Compound & Symmetry & Functional & ρ [g cm⁻³] & Mean nearest-neighbor separation [Å] & Cell length a [Å] & Unit-cell edge length c [Å] & Cs-site bond length averaged over the 3 nearest neighbours [Å] \\
\hline
Cs$_2$FeSe$_2$O$_6$ & No. 166 & PBEsol & 5.069 & 2.027 & 5.644 & 20.50 & 3.167 \\